First-principles data

With r2SCAN+rVV10, we obtain for a slab model of the orthorhombic Pca21 Hf0.5Zr0.5O2 (101) surface (free-standing, 8 cation layers) ([001] polar axis, Hf and Zr on alternating atomic planes, H2O adsorbed on both surfaces at 1 per 37 Å² each) (remark: not checked against measurements; it may have no barrier to the lower form; only metastable) a normalised mid-film polar displacement δ/δ_bulk along the bulk displacement direction of 51 %, a mid-film cation–anion polar displacement (in-plane magnitude) of 0.154 Å and a polar cation shift u_⊥ w.r.t. anions (film center, toward the + face) of 0.055 Å.
With r2SCAN+rVV10, we obtain for a slab model of the orthorhombic Pca21 HfO2 (110) surface (free-standing, 8 cation layers) (c as the polar axis, uptake of 2 H2O per surface in a 36 Å² cell) (remark: not checked against measurements) a normalised mid-film polar displacement δ/δ_bulk along the bulk displacement direction of 94 %, a mid-film cation–anion polar displacement (in-plane magnitude) of 0.270 Å and a magnitude of the out-of-plane cation off-centering relative to the anions at the slab center of 0.000 Å.
With r2SCAN+rVV10, we obtain for a slab model of the orthorhombic Pca21 ZrO2 (100) surface (free-standing, 2 cation layers) (c as the polar axis, uptake of 2 H2O per surface in a 26 Å² cell) (remark: not checked against measurements) a normalised mid-film polar displacement δ/δ_bulk along the bulk displacement direction of 99 %, a mid-film cation–anion polar displacement (in-plane magnitude) of 0.286 Å and a magnitude of the out-of-plane cation off-centering relative to the anions at the slab center of 0.000 Å.